r2SCAN on HSE06 geometries run on Si, Ru interstitial defect, charge +1, spin 1/2, about D2d symmetry, nucleus: Si with 4 Si at 2.33 to 2.36 Å, 4.8 Å from the atom with the most spin, mean of 4 alike finished: net spin within the atom's Voronoi cell = 0.000 electrons
PBEsol on HSE06 geometries run on 4H-SiC (P63mc), interstitial H next to interstitial H, 4H polytype, charge -1, spin 1/2, about C1 symmetry, nucleus: Si with 4 C at 1.89 to 1.90 Å and 1 H at 1.95 Å, 1.95 Å from the atom with the most spin (remark: this charge is never the stable one) finished: net spin within the atom's Voronoi cell = 0.019 electrons
HSE run on m-HfO2, Hf monovacancy, charge +1, spin 1/2, about C1 symmetry, nucleus: Hf with 7 O at 2.03 to 2.19 Å, 2.18 Å from the atom with the most spin (remark: a lower, rearranged state exists; the state is in doubt) finished: net spin within the atom's Voronoi cell = -0.014 electrons, local s-channel spin population (PAW-sphere projection) = -0.001 electrons, PAW-sphere p spin population of the atom = -0.001 electrons, integrated d spin density inside the atomic PAW sphere = -0.013 electrons
DD-PBE0 on HSE06 geometries run on beta-Si3N4 (P63/m), Zn on Si's site, charge -1, spin 1/2, about Cs symmetry, nucleus: Si with 4 N at 1.65 to 1.77 Å, 3.5 Å from the atom with the most spin, mean of 2 alike finished: net spin within the atom's Voronoi cell = 0.001 electrons